With WC, we obtain for MgHg2S3 in Cm (Cm order) (remark: doubtful: it includes the strain energy of another functional's geometry) an energy relative to the Cc order of 1.273 meV/atom.

With GGA-PBEsol, we obtain for MgCd2Te3 in Cm (Imm2 order) an energy relative to the Cc order of -0.029 meV/atom.